{"formula": "aminated m-HfO2(001) holding bridging NH2 and bridging OH at 3.8 and 3.8 per nm² respectively", "case": "recoil ejection of H from the surface, T = 0 K, cell area A = 1.06 nm², outward recoil ⊥ surface, H bound to 1 surface O, height −1.39 Å relative to the topmost atom", "xc": "r2SCAN", "length of its H-O bond to the surface (before the kick) [Å]": 1.00, "Bader charge of the kicked H (before the kick) [e]": 0.67, "mean Bader charge of the O bonded to it (before the kick) [e]": -1.37}